Calculated properties

r2SCAN shifted to the HSE06 gap gives Ba(BF4)F (Pmn21) a static refractive index n(0) of 1.46, an optical dielectric constant of 2.13, an optical constant n at 589 nm of 1.46, a static electronic birefringence of 0.012, a birefringence at 589 nm of 0.012 and a constringence of 110. r2SCAN+rVV10 predicts that CdTlLiSe3 (Cm, #8) has a normalized first moment of the occupied Se 4p projected density of states about the VBM of -1.71 eV. HSE06 predicts that Zn2Cu2Eu3P4 (P-3m1, #164) has a computed energy gap of 0.00 eV. r²SCAN predicts that Zn3Pd8As2 (Cmmm, #65) has a Re(ε) at 633 nm of -6.3 and an imaginary part of the dielectric constant at a wavelength of 633 nm of 17. r²SCAN gives La2Au4Al3Sn (P-4m2) an absorption cross section per unit volume of a small sphere in water from 400 to 700 nm of 20 μm²/μm³ and an absorption cross section per unit volume of a small sphere in water from 700 to 1350 nm of 7.3 μm²/μm³. r2SCAN+U shifted to the HSE06 gap gives SnCo3O8 (P6_3mc, #186) a computed absorption edge offset above E_g of 0.04 eV, a threshold energy for direct absorption of 10 per micrometer of 2.92 eV, a direct-transition absorption coefficient α(589 nm) of 0.00 per μm and a photovoltaic efficiency limit of a 0.5 μm film from direct optical transitions of 10.8 %. r²SCAN predicts that Sc2Hf3TiN6 (C2/m) has an occupation n_3d per Sc atom of 1.6, an occupied Sc 3d band center relative to the Fermi level of -4.29 eV, an occupation n_5d per Hf atom of 2.3, an occupied Hf 5d band center relative to the Fermi level of -4.96 eV, an occupation n_3d per Ti atom of 2.5 and an occupied Ti 3d band center relative to the Fermi level of -3.22 eV. r²SCAN gives Pd2CaF6 (C2/c, #15) a density of states effective mass for electrons of 5.7 m_e, a 300 K effective density of conduction-band states N_C of 3.4e+20 cm⁻³, an energy separation between the two lowest conduction bands of 0.03 eV, a hole mass of 2.4 m_e, an effective hole mass for density of states calculations of 5.2 m_e and a hole effective density of states (Nv) at 300 K of 2.9e+20 cm⁻³. r2SCAN+rVV10 gives C5H12Br3Cu2N (P-1, #2) an occupation n_2p per N atom of 3.1, a normalized first moment of the occupied N 2p projected density of states about the VBM of -8.81 eV, an occupation n_1s per H atom of 0.6, a normalized first moment of the occupied H 1s projected density of states about the VBM of -6.32 eV, an occupation n_3d per Cu atom of 9.9 and a normalized first moment of the occupied Cu 3d projected density of states about the VBM of -1.02 eV. r2SCAN+rVV10 predicts that Na2ZnPo2 (Ibam) has an effective mass of electrons of 0.14 m_e. r2SCAN+rVV10 predicts that CrCdCs2S4 (Fddd, #70) has a hole mass along the b-axis of 6.1 m_e, a hole effective mass along [100] of 24 m_e and a m_h* along c of 43 m_e. r2SCAN+SOC predicts that GaPO3Se (P1) has a hole-band spin splitting of 10 meV, a spin-splitting parameter α of the valence band of 0.12 eV Å, a CB spin splitting of 0.00 meV and a conduction-band spin-splitting coefficient α of 0.15 eV Å.